Computed values

When the ordered Zr<sub>0.5</sub>Hf<sub>0.5</sub>C(10-10) surface in R-3m (3.8 Å film) is calculated with PBEsol, the electron affinity χ is 3.26 eV.